Computed values

With HSE06, we obtain for a neutral In vacancy (site 1 of 2) in In2AlP3 (P21) (24-atom cell) (remark: doubtful: the moment doesn't fit the electron count, so bands are partly filled on this k-mesh) a calculated widest DOS gap near the Fermi level EF of 1.433 eV, a calculated E_LUMO − E_HOMO of 0.000 eV, a total magnetic moment per cell of 1.5 μB and a largest atomic spin magnetic moment of 0.440 μB.
With HSE06, we obtain for neutral Mn on the Hg site in HgMnO₃ (R3̄) (30-atom supercell) a calculated widest DOS gap near the Fermi level EF of 2.449 eV, a calculated E_LUMO − E_HOMO of 2.449 eV, a total magnetic moment per cell of 5 μB and a largest atomic spin magnetic moment of 4.310 μB.